Calculated properties

* otherwise H-passivated Si(001)-2×1 surface with rebonded SB steps, reaction SiCl2(g) → SiCl2* (addition to dangling bonds; the Si atom bridges the two sites) at two neighbouring rebonded atoms at a step's foot (bare Si and bare Si), 4.73 nm² cell: ωB97M-V//r²SCAN+rVV10 (remark: not checked against measurements; one of the step's bonds has already formed) adsorption energy before reaction (negative if bound) -1.66 eV
* amorphous SiO<sub>2</sub> with 4.1 OH/nm², reaction O-SiH3* + H2O → O-SiH2(OH)* + H2 (co-reactant's ligand exchange; following O-H* + SiH3(NiPr2) → O-SiH3* + HNiPr2; the grafted Si is bonded to one O of the surface), 1.45 nm² cell: RPBE//r²SCAN+rVV10 (remark: not checked against measurements; one patch of a glass that a learned potential made) adsorption energy before reaction (negative if bound) -0.33 eV, reaction energy (from the separated reactants to the separated products) -1.02 eV, reaction energy (from the separated reactants to the adsorbed products, before desorption) -1.01 eV, desorption energy of the gaseous product -0.01 eV